zincblende GaAs (F-43m), Ag<sub>i</sub>, ground-state configuration in each charge state; HSE; principal value of the isotropic elastic dipole tensor, P, for q = +1 and E<sub>F</sub> = E<sub>VBM</sub> (positive = expansive): 8.0 eV
fcc Au, Zr<sub>Au</sub>; GGA-PBEsol (remark: this method missed its lab check); principal value of the isotropic elastic dipole tensor, P (positive = expansive): 3.9 eV
c-BN, Mg<sub>B</sub>, ground-state configuration in each charge state; HSE (remark: not checked against measurements); principal value of the isotropic elastic dipole tensor, P, for q = -1 and E<sub>F</sub> = E<sub>VBM</sub> (positive = expansive): 25.6 eV
zincblende ZnS (F-43m), Li<sub>i</sub>, lowest-energy structure on the migration pathway; GGA-PBEsol (remark: not checked against measurements); principal value of the isotropic elastic dipole tensor, P, for q = +1 and E<sub>F</sub> = E<sub>VBM</sub> (positive = expansive): 5.4 eV
zincblende InP, Zr<sub>In</sub>, ground-state configuration in each charge state; r²SCAN; principal value of the isotropic elastic dipole tensor, P, for q = +1 and E<sub>F</sub> = E<sub>VBM</sub> (positive = expansive): 1.6 eV
zinc-blende GaP (F-43m), interstitial Pd, in the lowest form on its migration path; GGA-PBEsol (remark: not checked against measurements); one third of the trace of the isotropic elastic dipole tensor, Tr(P)/3, in the 0 charge state (positive if the defect expands the lattice): 5.0 eV
zinc-blende ZnSe (F-43m), vacancy of Zn, in its lowest form at each charge; DD-r2SCAN (remark: not checked against measurements); principal value of the isotropic elastic dipole tensor, P, for q = -2 and E<sub>F</sub> = E<sub>VBM</sub> (positive = expansive): -5.0 eV
bcc Fe, Rh<sub>Fe</sub>; GGA-PBEsol (remark: the same calculation in RPBE missed its lab check); principal value of the isotropic elastic dipole tensor, P (positive = expansive): 7.6 eV
cubic BAs (F-43m), Sb on B's site, in its lowest form at each charge; HSE (remark: not checked against measurements); principal value of the isotropic elastic dipole tensor, P, for q = +1 and E<sub>F</sub> = E<sub>VBM</sub> (positive = expansive): 22.8 eV